Compound; Space group; Case; Functional; Remark; Result
GaAl2As2Sb; I-4m2, No. 119; -; PET-OMat-S (machine-learned potential); -; bulk modulus 57 GPa
B3PAsSb; P3m1; -1.6% uniaxial strain along [0001]; r2SCAN; -; calculated band gap 0.70 eV
Rb2AuCuSe2; C2/m, No. 12; -; r2SCAN+D3(BJ)-ATM+SOC; -; hole mass (harmonic mean over directions) 0.432 m_e
TiRhAs; F-43m, No. 216; -; MS2; -; calculated smallest direct gap 1.717 eV
SrZn2GeSi; Fmm2, No. 42; -; LDA; -; density of states within about 0.4 eV of the Fermi level 0.227 states/eV per atom
Cu2CdIn2Se3S2; Cm, No. 8; -; PBEsol; -; "shear modulus (Hill average) 21.96 GPa; Young's modulus (Hill average) 59.16 GPa; Poisson's ratio (Hill average) 0.347; longitudinal speed of sound in a polycrystal 4.143 km/s; transverse speed of sound in a polycrystal 2.004 km/s; elastic Debye temperature 234.5 K"
ScZn2Al; P4/mmm, No. 123; -; LDA; without LO-TO splitting; highest zone-center phonon 330 cm⁻¹
Pb3TeSe8; R-3m, No. 166; -; rVV10; -; density of states within about 0.4 eV of the Fermi level 0.724 states/eV per atom